DFT results

Formula	Symmetry	System	Method	Remark	Result
polar Pca2₁ Hf₀.₅Zr₀.₅O₂ containing Ca on 3.12% of cation sites together with compensating O-site vacancies on 1.56% of O sites	-	film orientation (001), biaxial strain 0%, one Zr₁₆Hf₁₅CaO₆₃ SQS, switching path: uniform, via tetragonal	r²SCAN	not checked against measurements	switching barrier 49.7 meV per formula unit; energy of the reversed state relative to the start, with the dopants left in place 16.6 meV per formula unit; spontaneous polarization (half the charge switched along c) 47.2 μC/cm²
amorphous In-Ga mixed oxide with a molar In-to-Ga ratio of 1:2	-	Ga atom (bonded to 4 O; 3.05 Å from the defect) at interstitial H (charge -1; as a hydroxyl; nearest metals Ga at 2.3 Å, Ga at 2.6 Å, Ga at 2.7 Å, In at 2.8 Å and Ga at 3.1 Å)	r²SCAN	not checked against measurements; a learned potential made the glass; metals trap two of the electrons, and in HSE06 such forms are almost never as stable as charge +1; includes a lasting rearrangement of the glass; without the cell's charged background, about 0.2 eV higher per unit of positive charge; with the core hole its sign may differ	initial-state Ga 1s binding-energy shift (relative to its element's mean in the defect-free film) 0.22 eV; initial-state Ga 1s binding-energy shift (relative to the same atom without the defect) 0.20 eV
surface of amorphous HfO₂, initially clean, on which O atoms at an areal density of 5.0 nm⁻² have each been replaced with 2 Br	-	reaction O(surface) + Br2(g) → 2 Br(surface) + 1/2 O2(g), 1.20 nm² surface cell	r2SCAN+rVV10	not checked against measurements; a rebuilt layer, which a real surface needn't reach; one patch of a glass that a learned potential made	mean reaction energy (from zero up to this coverage) 0.09 eV
B2 Co2 Y1	I4/mmm	J ⟂ [010] within the (100) surface plane, single crystal, Fuchs-Sondheimer-type diffuse surfaces with p = 0	r2SCAN + a Boltzmann size-effect model	not checked against measurements; its bulk resistivity comes from a calculation that missed its lab check	thin-film resistivity at 295 K (5 nm thick) 16.9 μΩ cm; thin-film resistivity at 295 K (10 nm thick) 13.6 μΩ cm; thin-film resistivity at 295 K (20 nm thick) 11.6 μΩ cm